Calculations on an O vacancy near the interface of SiO2 on the polar faces of 4H-SiC (2.6 Å into the amorphous SiO2 from interface 1, the Si face, (0001), of 4H-SiC against SiO2, at a site bonded to 2 Si) with HISS (remark: one site in one model; the carrier is trapped on other atoms nearby; not converged with the cell's size; the same calculation in HSE06 missed its lab check) yield an effective correlation energy U (charge +1) of -0.82 eV.
With HSE06, we obtain for an interstitial O2 molecule in amorphous Ga-Zn oxide (Ga:Zn = 1:5) (at a site beside a void where it rests at charge 0 as a triplet O2 molecule, with O bonded to Zn at 2.40 Å, and O bonded to no metal) (remark: a learned potential made the glass; not checked against measurements, and a related check on crystals missed; one site in one model) an effective correlation energy U of 0.38 eV.
With DD-PBE0, we obtain for a peroxide center from intrinsic hole trapping (q = +2) in amorphous indium-gallium-zinc oxide with a metal atom ratio of 3:2:1 (located within a few Å of an O atom contributing to the VBM, whose bonds were originally 1.90 Å to Zn and 2.08 and 2.10 Å to In) (remark: a learned potential made the glass; not checked against measurements, and a related check on crystals missed; a single hole may be bound too weakly; one site in one model) an effective correlation energy U of -0.56 eV.
With TASK, we obtain for Ga_Hf defect near the interface between amorphous HfO₂ and the amorphous InGaZn₄O₇ beneath it (a-HfO₂ side, 6.1 Å from interface 1, site with 7 O nearest neighbors) (remark: one site in one model; includes a wider rearrangement of the stack; the same calculation in HSE06 missed its lab check) an effective correlation energy U (charge 0) of -0.44 eV.
With HSE06 (relaxed in HSE06), we obtain for an interstitial O2 molecule in amorphous InGaZnO4 of low density (5.53 g/cm³) (at a site beside a void where it rests at charge 0 as a triplet O2 molecule, with O bonded to no metal, and O bonded to Zn at 2.38 Å) (remark: a learned potential made the glass; not checked against measurements, and a related check on crystals missed; one site in one model) an effective correlation energy U of 0.35 eV.
Calculations on interstitial oxygen in amorphous gallium zinc oxide (Ga:Zn = 5:1) (site that at defect charge 0 hosts a peroxo group, with two O–Ga bonds of 1.93 and 1.95 Å from one O and two of 2.02 and 2.04 Å from the other) with r2SCAN (remark: a learned potential made the glass; not checked against measurements, and a related check on crystals missed; a single hole may be bound too weakly; one site in one model; includes a lasting rearrangement of the glass) yield an effective correlation energy U of -0.25 eV.
Calculations on a Si dangling bond (backed by three Si) near the interface of nitrided SiO2 on Si(001) (1.4 Å into the Si from interface 1) with r2SCAN (remark: one site in one model; the same calculation in HSE06 failed its lab check) yield an effective correlation energy U (charge 0) of 0.89 eV.
Calculations on interstitial O in amorphous In-Ga oxide (In:Ga = 1:2) (at a site where it rests at charge 0 as a peroxide ion, with O bonded to Ga at 1.93 Å, In at 2.58 Å, and O bonded to In at 2.09 Å, In at 2.22 Å) with HSE06 (relaxed in HSE06) (remark: a learned potential made the glass; not checked against measurements, and a related check on crystals missed; one site in one model) yield an effective correlation energy U of -0.96 eV.